r²SCAN gives Li2AgNpSe4 (space group P2/m, #10) a band centre from the Fermi level (filled shells, Se 4p) of -2.36 eV.
r2SCAN+U+rVV10 gives K2EuCuCl6 (space group P-1) a band centre from the Fermi level (filled shells, Cu 3d) of -2.83 eV, an electrons per atom (filled shells, Cl 3p) of 5.6 and a band centre from the Fermi level (filled shells, Cl 3p) of -3.09 eV.
r²SCAN gives MnCo (space group Pm-3m, #221) a band centre from the Fermi level (filled shells, Mn 3d) of -2.13 eV.